Calculated properties

| Formula | Symmetry | Theory | Result |
|---|---|---|---|
| Mg2O3Sc | Immm | r2SCAN | formation enthalpy -2.9 eV atom⁻¹ |
| Bi3S2Te2 | C2/m | r2SCAN | density ρ 6.67 g/cc; energy relative to the most stable decomposition products 135 meV/atom; electronic DOS g(E_F) 0.38 per eV per atom |
| Ni2Pt7 | P-31m | r2SCAN | formation enthalpy -0.1 eV atom⁻¹ |
| double perovskite Gd2O6TiZn | - | r2SCAN+U | bulk modulus B_0 182 GPa |
| 1T-HfS2 | P-3m1 | strained cells' stresses (r2SCAN+rVV10) | longitudinal elastic modulus (AMSET input) 75 GPa |
| Re2SeS3 | P-1 | r2SCAN+rVV10 | formation enthalpy -0.6 eV atom⁻¹ |
| AsKLi2 | Pmmn | r2SCAN | atomic volume 23 Å³/atom |
| CeLiO3Rb | Cmcm | HSE06, with a core hole and no reference | average O 1s binding energy (HSE06, core hole) 525.85 eV |